DFT results

Crystal & Space group & Case & Method & Result \\
\hline
GaAlN2 & P3m1 & -2.25% uniaxial strain along [0001], other dimensions held & GGA-PBE & energy relative to the unstrained structure 6.675 meV atom⁻¹; longitudinal stress in uniaxial tension (+) or compression (−) -8.407 GPa \\
rock-salt InN & #225 & uniaxial strain ∥ [001]: +0.8% & GGA-PBEsol & energy relative to the unstrained structure 0.556 meV atom⁻¹; longitudinal stress in uniaxial tension (+) or compression (−) 1.658 GPa \\
TiCoSi & #189 & (0001) in-plane biaxial strain of -1.5% & PET-OMat-S (machine-learned potential) & energy relative to the unstrained structure 4.768 meV atom⁻¹; mean in-plane stress (negative in compression) -4.000 GPa \\
PdCo5 & #187 & (11-20) in-plane biaxial strain of -1.2% & PET-OMat-S (machine-learned potential) & energy relative to the unstrained structure 3.406 meV atom⁻¹; mean in-plane stress (negative in compression) -3.877 GPa \\
Na2SrSnO4 & #187 & uniaxial strain ∥ [0001]: -0.8% & PET-MAD-S 1.6+D3(BJ) (machine-learned potential) & energy relative to the unstrained structure 0.500 meV atom⁻¹; longitudinal stress in uniaxial tension (+) or compression (−) -1.353 GPa \\
La2PbSnO6 & R-3 & +2% biaxial strain in the (0001) plane, other dimensions held & MACE-MPA-0+D3(BJ) (machine-learned potential) & energy relative to the unstrained structure 10.88 meV atom⁻¹; mean in-plane stress (negative in compression) 5.153 GPa \\
θ-Al2O3 & #12 & uniaxial strain ∥ [001]: +1% & PET-OMAD-S (machine-learned potential) & energy relative to the unstrained structure 0.743 meV atom⁻¹; longitudinal stress in uniaxial tension (+) or compression (−) 2.559 GPa \\
MnFe2Ni9 & #65 & (001) in-plane biaxial strain of -0.8% & MEAM (force field) & energy relative to the unstrained structure 1.148 meV atom⁻¹; mean in-plane stress (negative in compression) -2.063 GPa \\
In5AlN3As3 & Cm & +2.25% uniaxial strain along [010] & SevenNet-0 (machine-learned potential) & energy relative to the unstrained structure 1.251 meV atom⁻¹; longitudinal stress in uniaxial tension (+) or compression (−) 0.789 GPa \\
Mg5ZnO6 & #12 & (010) in-plane biaxial strain of +0.75% & SevenNet-l3i5 (machine-learned potential) & energy relative to the unstrained structure 1.070 meV atom⁻¹; mean in-plane stress (negative in compression) 2.322 GPa \\
GeBi4Te7 & #164 & (0001) in-plane biaxial strain of +3% & GFN1-xTB (tight binding) & energy relative to the unstrained structure 7.800 meV atom⁻¹; mean in-plane stress (negative in compression) 1.408 GPa \\
La2Si2O7 & #227 & -2.4% strain along [001], no Poisson relaxation & GGA-PBE & energy relative to the unstrained structure 6.482 meV atom⁻¹; longitudinal stress in uniaxial tension (+) or compression (−) -7.518 GPa \\
Na2SiO3 & #36 & (010) in-plane biaxial strain of +1.2% & PBEsol+D3 & energy relative to the unstrained structure 1.226 meV atom⁻¹; mean in-plane stress (negative in compression) 1.262 GPa \\
CoNi3Si4 & R3 & -1.5% biaxial strain in the (0001) plane & PET-OMAD-S (machine-learned potential) & energy relative to the unstrained structure 4.749 meV atom⁻¹; mean in-plane stress (negative in compression) -4.737 GPa \\
Mg6SiSnGe & #44 & (010) in-plane biaxial strain of +0.8% & GGA-PBE & energy relative to the unstrained structure 0.777 meV atom⁻¹; mean in-plane stress (negative in compression) 0.842 GPa \\
ordered In0.6Ga0.4P & #160 & uniaxial strain ∥ [11-20]: -1.5% & PET-OMat-S (machine-learned potential) & energy relative to the unstrained structure 1.683 meV atom⁻¹; longitudinal stress in uniaxial tension (+) or compression (−) -1.471 GPa \\